Computed values

compound & method & remark & result \\
\hline
a-HfSiO4/largely disordered LaW interface & r2SCAN with HSE06 band edges & a learned potential made the glass; doubtful & hole Schottky barrier 5.09 eV \\
bcc W(110)/tetragonal InGaSb2(100) [zincblende (110)] stack & r2SCAN+rVV10 & this method failed a lab check: work of separation & W_sep 2.46 J m-2 \\
TiO2-ended SrTiO3(001) (cubic perovskite type)/Rh(111) interface & r2SCAN+rVV10 & this method failed a lab check: a work of adhesion's change between two substrates & W_sep 1.74 J m-2; work of adhesion (limited to the metal's work of cohesion) 1.74 J m-2; wetting angle θ 110 deg \\
AlAs(001)/PtGa2 interface & r2SCAN with HSE06 band edges & this method failed a lab check: a barrier's change between two contacts on one III–V crystal; this method failed a lab check: a barrier's change between two nitrides or other such compounds on Si or Ge & electron Schottky barrier 0.98 eV; hole Schottky barrier 1.02 eV \\